When eta-carbide Nb3Cr3C is calculated with DFT (r2SCAN), the formation energy is -0.11 eV/atom.

When orthorhombic Mo1 Ta1 Te4 [Pmn21] is calculated with DFT (r2SCAN), the formation energy is -0.35 eV/atom.

When trigonal Cr2 O8 Zr1 [P-3m1] is calculated with r2SCAN+rVV10, the formation energy is -2.29 eV/atom.

We ran r2SCAN+rVV10 on orthorhombic Ag2 Y3 Zn9 [Immm] and found that its formation energy is -0.36 eV/atom.

When hexagonal Au1 Bi1 O2 [P63/mmc] is calculated with DFT (r2SCAN), the formation energy is -0.65 eV/atom.

We ran r2SCAN+U on triclinic Hf2 Mo1 O6 [P-1] and found that its formation energy is -3.21 eV/atom.

We ran DFT (r2SCAN) on hexagonal Ge1 Te1 Zr2 [P63/mmc] (without spin polarization) and found that its formation energy is -0.91 eV/atom.

When tetragonal Eu1 Pb1 [P4/mmm] is calculated with DFT (r2SCAN), the formation energy is -0.71 eV/atom.

We ran r2SCAN+U+rVV10 on tetragonal TiSnO3 [P4mm] and found that its formation energy is -2.48 eV/atom.

In experiments on Te (amorphous), the formation enthalpy is 2.7 kcal/mol (298 K, relative to crystalline Te). When tetragonal Te [I4/mmm] is calculated with r2SCAN+D4, the formation energy is 0.18 eV/atom.

We ran DFT (r2SCAN) on rhombohedral As1 Sc2 Se1 [R-3m] and found that its formation energy is -1.76 eV/atom.

As measured, Al1 As1 O4 (P3121) has a formation enthalpy of -1431.1 kJ/mol, or -2.4721 eV/atom (298.15 K). When tetragonal Al1 As1 O4 [I-4] is calculated with r2SCAN+rVV10, the formation energy is -2.18 eV/atom.

We ran vdW-DF-cx on 1T-Nb2CS2 [P-3m1] and found that its formation energy is -1.01 eV/atom.

When orthorhombic Al3 La1 O7 Sr1 [Cmm2] is calculated with DFT (r2SCAN), the formation energy is -3.46 eV/atom.

In the lab, Ge3 U1 (Pm-3m) shows a formation enthalpy of -25.5 kcal/mol (298 K). We ran DFT (r2SCAN) on cubic Ge3 U1 [Pm-3m] (without spin polarization) and found that its formation energy is -0.27 eV/atom.

When triclinic Ga3 N3 O1 Zn1 [P1] is calculated with r2SCAN+rVV10, the formation energy is -0.92 eV/atom.